Simulation summary

Q: What does LAK give for Sc2YN3 in C2/m?
A: The volume is 12.8 Å³/atom.

Q: What does PBE+U give for AgFeF₄ in P2₁/c?
A: The calculated gap between filled and empty bands at the mesh's k-points, which can be wider than the band gap (0 if under 0.1 eV) is 1.68 eV.

Task: estimate the LDA result for TaSn₄S₁₀ in P3̄m1 ([11̄00] axis strained by +1.6%, remaining dimensions unchanged).
Answer: density of states within about 0.4 eV of the Fermi level 0.181 states/eV per atom

Q: What does PBEsol give for Ni2CuAl3 in P4mm (+1.6% uniaxial strain along [001])?
A: The mean transverse strain is -0.546 %.

Q: What does PBE+D3 give for NaIn₂ in I4/mmm?
A: The density of states within about 0.2 eV of the Fermi level is 0.323 states/eV per atom and the mean Fermi velocity is 9.175 10⁵ m/s.

Task: estimate the HSE03 result for a sheet of HfSeTe.
Answer: calculated smallest direct gap 1.136 eV

Q: What does r²SCAN give for Ti2VWSi8 in C222?
A: The formation energy is -0.43 eV/atom.

Q: What does PBE+D3 give for Cu2ZnGeTe4 in I-42m?
A: The calculated band gap is 0.00 eV.